1. Ba2InAlSe5 (space group Cmc2_1): r2SCAN+rVV10 ΔE_hull 35 meV atom⁻¹, cohesive energy 4.29 eV per atom, density 5.26 g/cm^3
2. Cs2Si2Se5 (space group C2/c): r2SCAN+rVV10 average Cs Bader charge 0.82 e, average Si Bader charge 2.24 e, average Se Bader charge -1.22 e
3. BaSr3N2H2 (space group Cm): r2SCAN meta-GGA principal EFG component V_zz at the Ba site -4.57 ×10²¹ V/m², asymmetry parameter of the electric field gradient at Ba 0.09, magnitude of the Ba quadrupole coupling constant 26.1 MHz, highest ν_NQR(Ba) 13.1 MHz
4. NaFeI4 (space group I-4): r2SCAN + spin-orbit coupling magnetocrystalline anisotropy constant 0.40 MJ/m³, magneto-crystalline anisotropy energy E_MCA 0.63 meV per magnetic atom
5. C2H6O6Sr (space group P2_12_12_1): r2SCAN+rVV10 hole effective mass along [001] 20 mₑ, hole effective mass along [100] 21 mₑ, m_h* along b 25 mₑ
6. K3TiCl6 (space group P21/c): r2SCAN+U+rVV10 G-modulus 10.5 GPa, elastic modulus 27.2 GPa, Poisson's ratio ν 0.30, density 2.36 g/cm^3, hydrostatic bulk modulus 22.3 GPa, A^U 0.20
7. Rb3NiNp2O9 (space group P-3m1): HSE06 hybrid DFT size of the largest magnetic moment inside any nickel atomic sphere 1.74 μ_B, size of the largest magnetic moment inside any neptunium atomic sphere 1.07 μ_B
8. Hf2ZrIrAu2Ga3 (space group Amm2): r2SCAN meta-GGA density of states at the Fermi level 0.35 per eV per atom
9. MnRu3 (space group Pmmn): r2SCAN meta-GGA density of states at the Fermi level 0.78 per eV per atom
10. Ti2Fe3Pt4 (space group C2/m): r2SCAN meta-GGA principal EFG component V_zz at the Ti site 1.22 ×10²¹ V/m², asymmetry parameter of the electric field gradient at Ti 0.08, magnitude of the Ti quadrupole coupling constant 7.28 MHz, highest ν_NQR(Ti) 1.56 MHz
11. SbTe2 (space group P-3m1): r2SCAN+rVV10 ΔE_f -0.04 eV per atom
12. CrZr3S6 (space group R-3): r2SCAN meta-GGA magnitude of the S quadrupole coupling constant 4.84 MHz, highest ν_NQR(S) 2.69 MHz
13. Fe10OF19 (space group P1): r2SCAN+U ΔE_f -2.48 eV per atom
14. C6H5Ag2BrO5S (space group P21/c): r2SCAN+rVV10 intralayer electron effective mass 7.0 mₑ, m*_DOS (electrons) 8.5 mₑ, conduction band effective density of states N_c at 300 K 6.2e+20 per cm³, splitting between the lowest and second-lowest conduction bands 0.00 eV, effective hole mass 2.7 mₑ, in-plane m_h* 1.8 mₑ
15. Eu4Sb2O (space group I4/mmm): r2SCAN+rVV10 B_0 51 GPa
16. NiAuF6 (space group C2/c): r2SCAN+U Ni 3d orbital occupancy per atom 8.1, mean energy of the filled nickel 3d states measured from the valence band edge -2.37 eV, Au 5d orbital occupancy per atom 8.3, mean energy of the filled gold 5d states measured from the valence band edge -4.65 eV, F 2p orbital occupancy per atom 5.6, mean energy of the filled fluorine 2p states measured from the valence band edge -3.54 eV